Simulation summary

VAlB4 (Pmmm); LAK; calculated band-gap energy 0.0 eV
CaAl2Si2-type Mg2BaAs2; SCAN; calculated band-gap energy 1.4 eV
HfP2S6 (Fdd2); HSE06; calculated band-gap energy 3.4 eV
Nb3ZrCN3 (Pm), +1.2% biaxial strain in the (001) plane; PBE; calculated band-gap energy 0.0 eV
WS2 (P6_3/mmc), +1.6% biaxial strain in (0001), no Poisson relaxation; PBE; calculated band-gap energy 0.9 eV; vs expt.: unstrained WS2 (2H, P63/mmc): band gap = 1.35 eV (bulk)
ordered Na0.25Cs0.75H (Pmmm); PBE; calculated band-gap energy 1.7 eV
ordered AlTe0.25Se0.25S0.5 (P3m1); LDA; calculated band-gap energy 0.4 eV
ordered Si0.5Ge2.5N4 (Pm); HSE03; calculated band-gap energy 3.8 eV
ordered In0.625Ga0.375Te0.375Se0.625 (Cm), uniaxial [010] strain of -3%, laterally clamped; PBE+D3(BJ); calculated band-gap energy 0.4 eV
WMo3S8 (P-6m2); HSE06@PBE; calculated band-gap energy 1.4 eV
wurtzite MgTe (P63mc), +1% biaxial strain in the (0001) plane; HSE06; calculated band-gap energy 3.0 eV; vs expt.: unstrained MgTe (β, wurtzite, P63mc): band gap = 3.49 eV (direct)
InSbSe3 (C2/m); PBE+D3(BJ); calculated band-gap energy 0.0 eV; vs expt.: InSbSe3 (α, orthorhombic): band gap = 1.1 eV